First-principles data

methylated amorphous SiO2 with 2.8 Si-CH3/nm² and 1.4 OH/nm² (model of SiOCH), reaction OH* + APTES → C9H22NO3Si* + H2O (APTES = (3-aminopropyl)triethoxysilane), 1.45 nm² cell, gas at 10 Pa by transition-state theory on optB88-vdW//r2SCAN+rVV10 (remark: r2SCAN+rVV10 missed its lab check on sticking probabilities; one patch of a glass that a learned potential made; the slab may have a lower form; with estimated vibrations) → log₁₀ of the net reaction rate per surface site (s⁻¹) at 150 °C, side reactions ignored -7.6, log₁₀ of the net reaction rate per surface site (s⁻¹) at 250 °C, side reactions ignored -6.0, log₁₀ of the net reaction rate per surface site (s⁻¹) at 350 °C, side reactions ignored -6.0, log₁₀ of the net reaction rate per surface site (s⁻¹) at 450 °C, side reactions ignored -5.9
the gas-phase dissociative electron attachment e⁻ + SMe → H2CS⁻ + H, parent molecule: methanethiyl radical by B2GP-PLYP-D3(BJ)//ωB97X-D3(BJ) (remark: not checked against measurements) → thermochemical threshold Eth(0 K) 1.70 eV
polar orthorhombic (Pca21) Hf0.5Zr0.5O2 with C on 3.12% of the cation sites, stress-free, one quasi-random Zr16Hf15CO64 cell, single domain, axis 1 the long one and 3 along the polarization as counted from fluorite by GGA-PBEsol (remark: not checked against measurements) → C44 79 GPa, C55 81 GPa, C66 114 GPa
diamond cubic Si, substitutional vanadium impurity, charge 0, spin 1/2, about D2d symmetry, nucleus: V with 4 Si at 2.45 to 2.46 Å, part of the defect and with the most spin by r2SCAN on HSE06 geometries (remark: the ground state is unsure; sensitive to the k-mesh) → site spin magnetisation (Voronoi-cell integration) 1.338 electrons
gaseous B(PH3), name: (phosphine)boron by B2GP-PLYP-D3(BJ)//ωB97X-D3(BJ) (remark: not checked against measurements) → vertical photodetachment energy of the anion 1.02 eV
gas-phase EI fragmentation pathway SbFBr2 + e⁻ → SbFBr + Br⁺ + 2e⁻ by PBE0-D3(BJ)//ωB97X-D3(BJ) (remark: not checked against measurements) → thermochemical threshold Eth(0 K) 14.66 eV
the reaction Al(N(CH3)2)3I* → Al(N(CH3)2)3* + I* on Al-terminated γ-TiAl(110) by r2SCAN+rVV10//rev-vdW-DF2 (remark: this method puts whole depositions too far uphill; the slab's lower magnetic state isn't used) → ΔrE for separately adsorbed species -0.16 eV
amorphous Al2O3 with 7.2 OH/nm², reaction O-[C4H12NSi]* + MoCl5 → O-MoCl4* + [C4H12NSi]Cl at a full inhibitor layer of bis(dimethylamino)dimethylsilane (bound by SiMe2(NMe2)2 + H* → SiC4H12N* + C2H7N; 1.8 per nm²), 1.11 nm² cell, gas at 10 Pa by transition-state theory on HSE06-D3(BJ)//r2SCAN+rVV10 (remark: not checked against measurements; an unconfirmed saddle; one patch of a glass that a learned potential made; other bonds change too; the slab has a lower form; with estimated vibrations) → log10 k_fwd (k_fwd in s⁻¹, adsorbed reactant) at 400 °C 3.7
HCHO(ads) on NiSi2(111) with Si termination by rev-vdW-DF2 (remark: this method missed its lab check on binding energies) → harmonic Gibbs free energy of adsorption at 10 Pa and 200 °C -0.16 eV, harmonic Gibbs free energy of adsorption at 10 Pa and 300 °C 0.10 eV, harmonic Gibbs free energy of adsorption at 10 Pa and 400 °C 0.35 eV
cleavage of hydrogen from surface-bound AlH(CH3)2F, with Al(CH3)2F and H both staying adsorbed, on Al3Ta(110) terminated by aluminum by rev-vdW-DF2 (remark: this method missed its lab check; an earlier saddle may be higher; no saddle was found on the path; the top lies below the separated reactants or products) → Ea along the proposed path (from the adsorbed reactant) 0.15 eV
a free-standing (100) film of 6 cation layers cut from polar orthorhombic (Pca21) ZrO2, polar axis c, 1×2 cell, bare, doped with 2 Al for Zr and 1 O vacancy per 51 Å² cell, dopants in the second cation layer by r2SCAN+rVV10 (remark: not checked against measurements; the doped film is only metastable) → mean effective co-ordination number of aluminum 4.0, mean Al bond distance 1.783 Å, average atoms-in-molecules (AIM) charge on aluminum 2.48 e, minimum Al–Al separation 4.65 Å, minimum Al–oxygen vacancy separation 2.99 Å, bond-vector change averaged over bonds far from the dopants 0.03 Å
SiMeCl3 adsorbed on Si0.5Ge0.5(100)-(2×1), with one H on each dimer atom, coverage 0.82 per nm², intact by r2SCAN+rVV10 (remark: one random arrangement of the alloy) → closest nonbonded contact between adsorbate Cl and surface H 2.97 Å, largest change in Si-Cl bond length on adsorption 0.006 Å, largest change in Si-C bond length on adsorption -0.001 Å, largest change in C-H bond length on adsorption 0.000 Å
OH on a fluorinated rutile SnO2(110) slab with 4.7 terminal and 4.7 bridging F per square nanometre, coverage 0.78 per nm², intact by r2SCAN+rVV10 → adsorbate net charge from Bader analysis 0.05 e, change in vacuum level on adsorption -0.26 eV, magnitude of the net Hirshfeld spin moment on the adsorbate 0.93 μ_B
the reaction CH3CH(CH3)NCHCNC(CH2)CH2* + O* → CH3CH(CH2)NCHCNC(CH2)CH2* + OH* on Ni(111) by rev-vdW-DF2 (remark: not checked against measurements) → ΔrE for separately adsorbed species 0.37 eV
Si-H bond cleavage in Si(OSiH3)3-H (cluster model of Si native oxide) by aqueous H2F3⁻, 3 further explicit waters, etchant at 1 mol/L, associative path by LC-ωPBE-D3(BJ)/SMD//B3LYP-D4 (remark: this method missed its lab check; B3LYP-D4 and ωB97M-V disagree, so the saddle may be misplaced) → Gibbs free energy barrier at 25 °C (largest rise from the reactants or any preceding minimum) 87.1 kJ/mol, log10 of the per-bond transition state theory rate in s⁻¹ at 25 °C in 1 M etchant -2.5
HCl adsorbed on Si-terminated CoSi2(111) precovered with 2.0 Co(Cp) per nm², 1.49 nm² cell by RPBE//rev-vdW-DF2 (remark: the same calculation in rev-vdW-DF2 missed its lab check on clean surfaces; the clean surface's cell may differ in width) → change in adsorption energy relative to the clean surface (positive = weaker binding) -0.09 eV
wurtzite GaN with Sc on 25% of the cation sites, with the dopants confined to every second basal plane, stress-free, Ga36Sc12N48 cell by r2SCAN+rVV10 → effective coordination number around Ga 4.0, mean bond length around Ga 1.960 Å, effective coordination number around Sc 4.0, mean bond length around Sc 2.058 Å, effective coordination number around N 3.9, mean bond length around N 1.980 Å
InGaZnO4 (amorphous, quench rate = 3 K/ps), Zn atom (bonded to 4 O at 1.90 to 2.07 Å), defect-free, quenched sample 4 by r2SCAN with semicore states (remark: such values missed their lab check; a learned potential made the glass) → C_Q(⁶⁷Zn) -22.2 MHz
Nb in Im-3m, No. 229, unsupported (111) film with a thickness of 0.48 nm, made, 5 atomic layers, 300 K, current along [1-21] by PBEsol + non-self-consistent spin-orbit coupling on rescaled r2SCAN geometries (remark: not checked against measurements) → width-normalized ballistic conductance at ΔEF = -0.2 eV 4.10 G₀/nm, width-normalized ballistic conductance at ΔEF = -0.1 eV 3.91 G₀/nm, width-normalized ballistic conductance at ΔEF = +0.1 eV 4.14 G₀/nm, width-normalized ballistic conductance at ΔEF = +0.2 eV 4.46 G₀/nm
H substituting for one Al atom in the top layer of Al/Sc-terminated Al3Sc(111), H sits at the side of the vacancy, whose formation is included by r2SCAN+rVV10 on rescaled rev-vdW-DF2 geometries (remark: the same calculation in rev-vdW-DF2 missed its lab check on pure metals; metastable, as the impurity lies lower away from the site) → substitution energy (H taken from gaseous ½ H2, Al returned to solid Al) 0.70 eV, impurity segregation energy, E(this site) − E(same site type 4.9 Å deep) -0.99 eV
Cu native-oxide surrogate, Cu2O(100) with 5.6 bridging OH per square nanometer, reaction O-H* + Ti(NMe2)4 → O-Ti(NMe2)3* + HNMe2 (Ti(NMe2)4 = tetrakis(dimethylamido)titanium), 1.43 nm² cell by optB88-vdW//r2SCAN+rVV10 (remark: r2SCAN+rVV10 missed its lab check on barriers) → ETS − EIS, with the adsorbed state as initial state (IS) 0.25 eV, ETS − E(separated reactants) -0.94 eV
aqueous reaction HOOCCOOH + Zn(OH)(OSn(OH)3)(H2O)2 → Sn(OH)3(OC(O)(C(O)(OH))) + Zn(OH)2(H2O)2, undissociated molecules at 1 mol/L in pure water, no explicit solvent by PBE0-D3(BJ)/SMD//B3LYP-D4 (remark: checked against only a few measurements) → ΔrG(25 °C) -0.8 kJ/mol
interstitial C inside the layer in free-standing monolayer 1T-SnS2 by HSE (remark: depends on the cell's size; the same atoms are lower as another defect; a charge is only barely stable; such values missed their lab check) → (0/-) thermodynamic transition level above the valence band edge 2.49 eV, (0/-) thermodynamic transition level below the conduction band edge 0.04 eV, charge-state transition energy E(0/-1) on the absolute vacuum scale -4.96 eV
aqueous-phase Si–N bond cleavage by H2O, assisted by H3PO4, at the Si(OH)2-NH linkage of the ring Si(OH)2NH(SiH2NH)2 (cluster model of silicon nitride), 3 further explicit waters, etchant at 1 mol/L, associative path by ωB97M-V/C-PCM//B3LYP-D4 (remark: this method missed its lab check) → free energy of the Si–N bond-breaking transition state TS4 relative to the isolated reactants at 25 °C 41.5 kJ/mol, Gibbs free energy of the product complex relative to the separated reactants at 25 °C -19.4 kJ/mol
gas-phase reaction Sc(iPr)3 → ScH(iPr)2 + propene by ωB97M-V//PBE0-D3(BJ) (remark: not checked against measurements; the saddle lies below the separated products) → ΔH^‡(298 K), single step 68.8 kJ/mol, ΔG‡ (298 K, 1 bar), one step 72 kJ/mol, ΔG‡ (500 K, 1 bar), one step 74 kJ/mol, ΔG‡ (700 K, 1 bar), one step 77 kJ/mol
gaseous NiMe2, name: dimethylnickel by ωB97X-D3(BJ) (remark: a ground state's spin is unsure) → zero-point energy 1.890 eV
ScNi2In in Fm-3m, No. 225 by RPBE (remark: not checked against measurements) → product of bulk resistivity and electron mean free path, ρ₀λ, for constant mean free path 9.49 ×10⁻¹⁶ Ω m²
P in place of one Si atom 2.7 Å below the Si-terminated hexagonal MoSi2(10-11) surface by r2SCAN+rVV10 on rescaled rev-vdW-DF2 geometries (remark: the same calculation in rev-vdW-DF2 missed its lab check on pure metals) → substitution energy E_sub with PH3 gas minus 3/2 H2 as the P reservoir and solid Si as the Si reservoir 0.05 eV, impurity segregation energy, E(this site) − E(same site type 4.5 Å deep) -0.09 eV
W adatom on free-standing graphene with a divacancy by HSE06+rVV10 on r2SCAN+rVV10 geometries (remark: the same calculation in r2SCAN+rVV10 missed its lab check) → binding energy at the most stable site, relative to the free atom (positive = bound) 8.57 eV, energy at the penetration transition state, referenced to the free atom -7.20 eV, energy at the global minimum site vs. adatom on the pristine sheet -8.02 eV, transition-state energy of through-layer migration, adatom on the pristine layer as reference -6.65 eV
substitutional Ta on the W site in amorphous W4N, mean over sites by RPBE on r2SCAN geometries (remark: not checked against measurements; a learned potential made the glass; only 1 site gave a value; sites were chosen for an easy hop of the host's atom) → difference in vacancy-mediated diffusion activation energy from W self-diffusion, taken as barrier difference less vacancy binding energy -0.74 eV
gaseous PtBr2(CO)⁺, doublet, cation of: dibromo(carbonyl)platinum by ωB97X-D3(BJ) → central atom–ligand distance d(Pt–Br) 2.313 Å, interatomic distance d(Pt-C) 1.834 Å, ∠Br–Pt–Br 169 degrees, Br-Pt-C bond angle (min.) 95 degrees, max. bond angle Br-Pt-C 96 degrees
gaseous As(SiH3), name: (silyl)arsenic by ωB97M-V//ωB97X-D3(BJ) → As 4p character of the orbital vacated on vertical ionization 92 %, H 1s character of the orbital vacated on vertical ionization 6 %, root-mean-square (RMS) radius of the orbital from which the electron is removed in vertical ionization 1.6 Å